- MgI₂(0001) [P3̄m1]/SrZn₂As₂(0001) [P3̄m1] interface, fit 2: r²SCAN+rVV10 with HSE06 band edges barrier height for holes going from MgI₂ to SrZn₂As₂ -2.35 eV, barrier height for electrons going from SrZn₂As₂ to MgI₂ 0.704 eV
- BeSiN₂(100) [Pna2₁]/MgO(100) [Fm3̄m] interface: r²SCAN+rVV10 with HSE06 band edges barrier height for holes going from BeSiN₂ to MgO 1.18 eV, barrier height for electrons going from MgO to BeSiN₂ 0.992 eV
- CaZrO₃(001) [Pnma]/AlGaAs₂(100) [P4̄m2] [zincblende (110)] interface: r²SCAN+rVV10 with HSE06 band edges barrier height for holes going from CaZrO₃ to AlGaAs₂ -3.41 eV, barrier height for electrons going from AlGaAs₂ to CaZrO₃ 0.473 eV
- Ba₂ZrS₄(001) [I4/mmm]/InP(110) [F4̄3m] interface: r²SCAN+rVV10 with HSE06 band edges barrier height for holes going from Ba₂ZrS₄ to InP -0.753 eV, barrier height for electrons going from InP to Ba₂ZrS₄ -0.773 eV